At the mBEEF level, trigonal Fe2NbBa3O9 in P-3m1, #164 shows a DOS near EF (about ±0.4 eV) of 0.144 states/eV per atom, a spin polarisation in the vicinity of the Fermi level of 49.02 % and a maximum local spin moment of 3.845 μ_B.

According to BLYP, a substitutional Ge impurity at the C site (9-fold site) in hexagonal CrTiC in P-62m, #189 (1 in 9) has a DOS near EF (about ±0.4 eV) of 0.746 states/eV per atom, a spin polarisation in the vicinity of the Fermi level of -12.60 %, a total spin magnetic moment of the cell of 6.514 μ_B and a maximum local spin moment of 0.869 μ_B.

According to r2SCAN, a neutral Si vacancy (10-fold site) in orthorhombic TiZrGeSi3 in C2221, #20 (36-atom cell) has a DOS near EF (about ±0.4 eV) of 0.399 states/eV per atom.

According to r2SCAN, a neutral Cu vacancy in monoclinic Cu2Pd5Sb in C2/m, #12 (32-atom cell) has a DOS near EF (about ±0.4 eV) of 0.392 states/eV per atom.

According to PBEsol, a substitutional In impurity at the Si site (site 5 of 5) in trigonal Ni3PtSi5 in P3m1, #156 (1 in 20) has a DOS near EF (about ±0.4 eV) of 0.304 states/eV per atom.

According to HSE06, orthorhombic Pd4Pt2B in Fddd, #70 has a DOS near EF (about ±0.4 eV) of 0.611 states/eV per atom.

At the r²SCAN+D3(BJ) level, tetragonal Ru5TiSi4 in P4/mmm, #123 shows a DOS near EF (about ±0.4 eV) of 0.226 states/eV per atom.

According to vdW-DF-cx, orthorhombic Al2Pd8Hf in Immm, #71 has a DOS near EF (about ±0.4 eV) of 0.348 states/eV per atom.

At the WC level, Heusler Co2FeGe shows a DOS near EF (about ±0.4 eV) of 1.121 states/eV per atom, a spin polarisation in the vicinity of the Fermi level of -67.16 % and a maximum local spin moment of 2.842 μ_B.

At the r2SCAN level, tetragonal Ga4Ti2Ca in I4/mmm, #139 shows a DOS near EF (about ±0.4 eV) of 0.709 states/eV per atom.

According to BEEF-vdW, a neutral Co vacancy (next to 11 Co and 1 Ta) in tetragonal Co8Ta in I4/mmm, #139 (27-atom cell) has a DOS near EF (about ±0.4 eV) of 1.180 states/eV per atom, a spin polarisation in the vicinity of the Fermi level of -65.24 %, a total spin magnetic moment of the cell of 30.07 μ_B and a maximum local spin moment of 1.519 μ_B.

Measurements on NpAs2 (P4/nmm) find an ordered moment of 1.45 μB (ZrSiS type, for Np). According to HSE06, tetragonal NpAs2 in P4/nmm, #129 has a DOS near EF (about ±0.4 eV) of 0.321 states/eV per atom, a spin polarisation in the vicinity of the Fermi level of 10.23 % and a maximum local spin moment of 2.955 μ_B.

At the rMS-RPBEl level, MoAlO4 in Cmmm shows a DOS near EF (about ±0.4 eV) of 0.225 states/eV per atom.

According to HSE06, tetragonal PtSr2NSb in P4/mmm, #123 has a DOS near EF (about ±0.4 eV) of 0.209 states/eV per atom.

At the HSE06 level, hexagonal Al6Ga4PdAgLi6 in P-62m, #189 shows a DOS near EF (about ±0.4 eV) of 0.244 states/eV per atom, a Hill-averaged shear modulus GH of 34.21 GPa, an E_VRH of 87.28 GPa, a C11 of 151.4 GPa, a C12 of 34.48 GPa and a C13 of 29.00 GPa.

At the PBEsol level, orthorhombic InAg5Au6 in Immm, #71 shows a DOS near EF (about ±0.4 eV) of 0.282 states/eV per atom, a Hill-averaged shear modulus GH of 26.92 GPa, an E_VRH of 75.92 GPa, a Poisson's ratio (Hill) of 0.410, a longitudinal sound speed in the polycrystalline material of 3.446 km/s and a S-wave velocity of the polycrystalline material of 1.347 km/s.

According to optB88-vdW, orthorhombic SnGe11 in Pmm2, #25 has a DOS near EF (about ±0.4 eV) of 0.054 states/eV per atom.

According to optB88-vdW, Nb substituting for Ta in TaWSSe3 in P-6m2 (1 in 6) has a DOS near EF (about ±0.4 eV) of 0.413 states/eV per atom.

According to AM05, W substituting for Ta in Ba2CoTaO6 in Fm-3m (1 in 4) has a DOS near EF (about ±0.4 eV) of 0.424 states/eV per atom, a spin polarisation in the vicinity of the Fermi level of -59.16 %, a total spin magnetic moment of the cell of 14.2 μ_B and a maximum local spin moment of 2.750 μ_B.

At the PBEsol level, a substitutional Se impurity at the N site in tetragonal MoTaN in P4/nmm, #129 (6.25% Se) shows a DOS near EF (about ±0.4 eV) of 0.296 states/eV per atom.

At the HSE06+D3(BJ) level, As3Te4 in C2/m shows a DOS near EF (about ±0.4 eV) of 0.220 states/eV per atom.

According to LDA, a substitutional Ge impurity at the Sn site in hexagonal Sn3Sc5 in P63/mcm, #193 (1 in 12) has a DOS near EF (about ±0.4 eV) of 0.780 states/eV per atom.

According to PBEsol, TiCo2NiSi5 in P3m1 has a DOS near EF (about ±0.4 eV) of 0.408 states/eV per atom.

According to TM, monoclinic Sn7Co2La3 in P2/m, #10 has a DOS near EF (about ±0.4 eV) of 0.638 states/eV per atom.